[r2SCAN ΔSCF on r2SCAN+rVV10 geometries] OH-terminated m-HfO2(-111) (terminal OH: 2.3 nm⁻², bridging OH: 2.3 nm⁻²), C atom (bonded to O and 3 C) of intact adsorbed tBuOH, coverage 0.76 per nm² (remark: its lab check passed, but had no case like this): BE(C 1s) relative to E_vac of the surface prior to adsorption (single-line experimental calibration) = 291.91 eV
[r2SCAN ΔSCF on r2SCAN+rVV10 geometries] bare α-Al2O3(0001), C atom (bonded to 2 H, N and C; 3.3 Å above the adsorbate-free surface's top heavy atom; one of 2 alike) of intact adsorbed Ta(NtBu)(NEt2)3, coverage 0.73 per nm² (remark: its lab check passed, but had no case like this; partly dissociated, with a bond stretched by over 18%): BE(C 1s) relative to E_vac of the surface prior to adsorption (single-line experimental calibration) = 290.75 eV
[HSE06 ΔSCF on r2SCAN+rVV10 geometries] SiO2(101) (α-cristobalite, single SiOH: 4.9 nm⁻²), C atom (in C10H24N3O3W; bonded to 3 H and N) of the adsorbed product of the step O-W(NtBu)2(NMe2)* + O3 → O-W(NtBu)2(NMeCH2-OOOH)* (earlier: W(NtBu)2(NMe2)2 binds at O-H and loses NMe2 as HNMe2), coverage 0.61 per nm² (remark: its lab check passed, but had no case like this; the product may have lower forms): BE(C 1s) relative to E_vac of the surface prior to adsorption (single-line experimental calibration) = 291.27 eV
[PBEsol ΔSCF on r2SCAN+rVV10 geometries] OH-terminated anatase TiO2(001) (4.7 terminal OH nm⁻²), C atom (in C7H11NTi; bonded to 3 H and N; one of 2 alike) of the adsorbed product of the step O-H* + O-Ti(C5H5)(NMe2)2* → (O)2Ti(C5H5)(NMe2)* + HNMe2 (earlier: TiCp(NMe2)3 binds at O-H and loses NMe2 as HNMe2), coverage 0.78 per nm² (remark: its lab check passed, but had no case like this; the real surface's full reconstruction is left out; the product may have lower forms): BE(C 1s) relative to E_vac of the surface prior to adsorption (single-line experimental calibration) = 290.58 eV
[r2SCAN ΔSCF on r2SCAN+rVV10 geometries] a-Si3N4 with 4.3 F/nm² and 4.3 NH/nm², C atom (in C2H3O2; bonded to 3 H and C) of reacted acetic acid (split into C2H3O2 (on Si) and H (on N)), coverage 0.86 per nm² (remark: its lab check passed, but had no case like this; one small patch, and a learned potential made the glass; the surface is metastable, as it has a lower form; other products may be lower): BE(C 1s) relative to E_vac of the surface prior to adsorption (single-line experimental calibration) = 290.67 eV